Calculated properties

According to HSE, Cu on Ti's site in tetragonal SrTiO3 in I4/mcm (charge -2, spin 1/2, about C1 symmetry, nucleus: O with 1 Ti at 1.82 Å, 1 Cu at 2.06 Å and 4 Sr at 2.56 to 2.91 Å, 2.06 Å from the atom with the most spin) (remark: some of the distortion may be the host's own) has a ¹⁷O A_iso of -21.9 MHz, an axial component of the ¹⁷O hyperfine tensor, (A∥ − A_iso)/2 of -5.04 MHz, an e²qQ/h for ¹⁷O of -1.20 MHz, an asymmetry of the EFG tensor of 0.13, a net spin within the atom's Voronoi cell of 0.024 electrons and a local s-channel spin population (PAW-sphere projection) of 0.003 electrons. At the r²SCAN level, Ni at the Σ7 symmetric tilt grain boundary of bcc W with boundary plane (321) and tilt axis [-111] (1 solute atom per 0.94 nm²) (remark: only its sign was checked against measurements) shows a solute-induced change in the work of separation per solute atom in the Rice-Wang model, lowest-energy site on either fracture surface (negative = embrittling) of -0.22 eV and a segregation-induced change in ideal work of fracture per unit area, solute at its most stable site on either fracture surface of -0.04 J m-2. At the optB88-vdW//rev-vdW-DF2 level, the (110) facet of CoAl, Al/Co-terminated, with adsorbed CH3O (A = 0.91 nm²) (remark: not checked against measurements) shows an average formation energy per adsorbate at a coverage of 1.1 nm⁻², relative to gas-phase CH4, H2O and H2 of -0.08 eV, an average formation energy per adsorbate at a coverage of 2.2 nm⁻², relative to gas-phase CH4, H2O and H2 of -0.10 eV, an average formation energy per adsorbate at a coverage of 4.4 nm⁻², relative to gas-phase CH4, H2O and H2 of -0.07 eV, an average formation energy per adsorbate at a coverage of 6.6 nm⁻², relative to gas-phase CH4, H2O and H2 of 0.01 eV, an average formation energy per adsorbate at a coverage of 7.7 nm⁻², relative to gas-phase CH4, H2O and H2 of 0.05 eV and an average formation energy per adsorbate at a coverage of 8.8 nm⁻², relative to gas-phase CH4, H2O and H2 of 0.10 eV. According to LDA, polar o-Hf0.5Zr0.5O2 with 18.8% of the cations replaced by Ga and 4.69% of the O sites left vacant as compensation (unstressed, disorder represented by a single Hf13Zr13Ga6O61 quasirandom cell) (remark: not checked against measurements) has a cell length a of 5.158 Å, a unit-cell edge b of 4.969 Å and a unit-cell parameter c of 5.010 Å. According to transition-state theory on rev-vdW-DF2//r2SCAN+rVV10, the reaction O-[C4H12NSi]* + Hf(MeCp)2Me2 → O-Hf(MeCp)2Me* + [C4H12NSi]Me (Hf(MeCp)2Me2 = dimethylbis(methylcyclopentadienyl)hafnium) at a full inhibitor layer of bis(dimethylamino)dimethylsilane (bound by SiMe2(NMe2)2 + H* → SiC4H12N* + C2H7N; 1.7 per nm²), less one molecule per cell, on amorphous HfO2 film surface with an areal OH density of 6.7/nm² (1.19 nm² surface unit cell, gas-phase pressure of 10 Pa) (remark: not checked against measurements; an unconfirmed saddle; one patch of a glass that a learned potential made; other bonds change too; with estimated vibrations) has a log10 of the net rate per site in s⁻¹ at 150 °C, ignoring competing reactions of -24.5, a log10 of the net rate per site in s⁻¹ at 250 °C, ignoring competing reactions of -20.4 and a log10 of the net rate per site in s⁻¹ at 350 °C, ignoring competing reactions of -17.6. According to ωB97M-V//ωB97X-D3(BJ), gaseous Zn(NHMe)2 (name: bis(methylamido)zinc) (remark: not checked against measurements) has a VIE of 8.20 eV and an IE_ad of 7.93 eV. According to LAK on r2SCAN geometries, an O atom (bonded to 4 In; 2.78 Å from the defect) at an O vacancy holding one H (charge +1; as H on metal; the missing O was bonded to 3 In; nearest metals In at 1.9 Å, In at 2.0 Å, In at 2.9 Å, In at 3.6 Å and In at 3.7 Å) in amorphous-phase In2O3 (remark: such values missed their lab check; a learned potential made the glass) has an oxygen-17 quadrupolar coupling C_Q of 2.66 MHz. At the HSE level, bromine at the oxygen position (Br(O)) in monoclinic gallium sesquioxide (at the 4i position with 3 Ga nearest neighbours at 1.91 Å on average) (remark: a charge may not be stable; the carriers may be the host's own; the host's gap may be too narrow; this method missed its lab check) shows an ε(2+/1+) − Ev of 0.07 eV and an Ec − ε(2+/1+) of 4.16 eV. According to BEEF-vdW on rev-vdW-DF2 geometries, an ordered monolayer of the aminosilane C22H49NSi (O-H* + R-SiMe2(NMe2) → O-SiMe2R* + HNMe2, R = octadecyl) on hydroxylated (0001) surface of α-quartz SiO2 (geminal silanols, 9.7 OH/nm²) (2.44 × 10¹⁴ molecules/cm², 2 per cell) (remark: this kind of calculation missed its lab check; such changes were mostly too negative) has a coating-induced work function change Δφ from the vacuum level shift under flat-band conditions of -0.95 eV. At the PBE0-D3(BJ) level, the gas-phase reaction Nb(NtBu)(OtBu)3 → Nb(NtBu)(OtBu)2 + OtBu shows a Nb-O bond length to the leaving ligand in the reactant of 1.895 Å, a total Wiberg-Mayer bond index to the leaving ligand of 0.91, a relaxed force constant of the cleaved bond, before cleavage of 361 N/m, a sum of Bader atomic charges over the leaving ligand in the reactant of -0.60 e and an unrelaxed electronic dissociation energy of 477 kJ mol⁻¹. According to rev-vdW-DF2, adsorbed C2H6 on Ru(0001) with preadsorbed O at 11.8 atoms/nm² (A = 1.02 nm²) has a C–H bond length in the adsorbate of 1.10 Å and an adsorbate C–C bond length of 1.52 Å. According to B2GP-PLYP-D3(BJ)//ωB97X-D3(BJ), the process NbO2F(g) + e⁻ → NbO2(g) + F⁺(g) + 2e⁻ (remark: not checked against measurements) has an Eth (thermochemical, 0 K) of 23.37 eV. According to ωB97X-D3(BJ), the product complex of the gas-phase reaction Al(CH3CH(CH3)O)(CH3)2 + Si(NH2)4 → Al(CH3CH(CH3)O)(CH3)(NH2) + Si(CH3)(NH2)3 (singlet; second reactant: a molecular model of an amino group; surface modeled: silicon nitride) has a Si-C internuclear distance for the bond formed in going from reactants to products of 1.86 Å and a Mayer bond order of the new Si–C bond made by the reaction of 1.17. According to r²SCAN, an O atom (bonded to 4 Zn; 3.14 Å from the defect) at an O vacancy holding two H (charge +2; as one H on metal and a hydroxyl; the missing O was bonded to 2 In and 1 Ga; nearest metals Ga at 1.7 Å, In at 2.1 Å, Zn at 3.2 Å, In at 3.3 Å and Zn at 3.4 Å) in amorphous In-Ga-Zn oxide (In:Ga:Zn = 5:1:6) (remark: such values missed their lab check; a learned potential made the glass; the sign means little, as η is near 1) has an oxygen-17 quadrupolar coupling C_Q of 2.55 MHz and an asymmetry ηQ of the quadrupole coupling tensor of 0.90. At the r2SCAN on HSE06 geometries level, the vacancy–nitrogen complex (v(O)–N(O)) in hafnium zirconate (HfZrO4) in #7 (polar orthorhombic phase, Hf and Zr in alternate (001) planes, charge 0, spin 1/2, on the O site with 1 Hf and 2 Zr at a mean 2.11 Å and the O site with 2 Hf and 2 Zr at a mean 2.19 Å, about C1 symmetry, nucleus: Hf with 5 O at 2.08 to 2.19 Å and 1 N at 2.13 Å, 3.93 Å from the atom with the most spin) shows a net spin within the atom's Voronoi cell of 0.157 electrons. According to LAK on r2SCAN geometries, an O atom (bonded to 1 In, 1 Ga and 1 Zn; 2.99 Å from the defect) at interstitial H (charge -1; as H on metal; nearest metals In at 1.7 Å, Zn at 3.2 Å, Ga at 3.4 Å, Ga at 3.7 Å and Zn at 3.8 Å) in amorphous InGaZnO4 of low density (4.75 g/cm³) (remark: such values missed their lab check; a learned potential made the glass; usually not the lowest form at this charge) has an oxygen-17 quadrupolar coupling C_Q of -4.31 MHz.